Calculations on Co2Zr2TaN5 [P1] with r2SCAN yield a volume of 11.7 Å³/atom. With G₀W₀@HSE06 with spin-orbit coupling, we obtain for Sn₃Bi₂Se₃ [#221] (start: HSE06) a margin of the class by G0W0 of 1.14 eV. With r2SCAN, we obtain for Cr2O3 [R-3c] a shear modulus of 118 GPa and a Young's modulus of 304 GPa. When Cr2O3 (R-3c) is measured, the shear modulus is 123.2 GPa (α-Al2O3 type (trigonal), single crystal, 293 K, Hill average, ultrasonic pulse) and the Young's modulus is 276 GPa (probably elevated). With r2SCAN, we obtain for Ni₄Co₂B [#12] a density of 8.77 g/cm³, an energy above competing phases of 62 meV/atom, a cohesive energy of 4.98 eV/atom and a states at Fermi level of 0.79 per eV per atom. With r2SCAN+U+rVV10, we obtain for CrRuSbO7 [P-1] (remark: the magnetic order is undecided) a largest atomic moment of 2.43 μB, a magnetisation of 0.00 T and a size of the spin polarisation at Fermi level of 1 %. Calculations on InMnF₃ [#198] with r2SCAN+U yield a density of 4.66 g/cm³ and an energy above competing phases of 88 meV/atom. With r2SCAN+rVV10, we obtain for Co₂Mn₃SiO₁₂H₂ [#10] a net magnetic moment of 0.00 μB/atom. Calculations on CrBi₂S₄ [#12] with r2SCAN+rVV10 (remark: the magnetic order is undecided) yield a net magnetic moment of 0.14 μB/atom. Calculations on WBi₂O₇ [#2] with r2SCAN+rVV10 yield a density of 8.48 g/cm³, an energy above competing phases of 76 meV/atom and a cohesive energy of 4.99 eV/atom. Calculations on VO₂H₂ [#164] with r2SCAN+U yield a bulk modulus of 55 GPa. With r2SCAN, we obtain for MoZn₂SiN₄ [#7] a net magnetic moment of 0.00 μB/atom. With r2SCAN+rVV10, we obtain for FeMnXeF₈ [#10] (remark: the magnetic order is undecided) a largest atomic moment of 3.24 μB, a magnetisation of 0.06 T and a lead of parallel spins over the best other order of -4 meV per magnetic atom. With r2SCAN+U, we obtain for FeSiP₃O₁₁(11-26) surface [#167] (remark: may be polar) a surface energy of 1.40 J/m2. Calculations on dimolybdenum nitride (Mo₂N) [#227] with r2SCAN yield a density of 9.52 g/cm³, an energy above competing phases of 83 meV/atom, a cohesive energy of 5.63 eV/atom and a states at Fermi level of 0.57 per eV per atom. In the lab, Mo2N (fcc, Fm-3m) shows a density of 9.46 g/cm³. With r2SCAN+rVV10, we obtain for MgCoSe3 [C2/m] a volume of 19.5 Å³/atom. With r2SCAN, we obtain for chromium germanium carbide MAX phase [#194] a net magnetic moment of 0.00 μB/atom.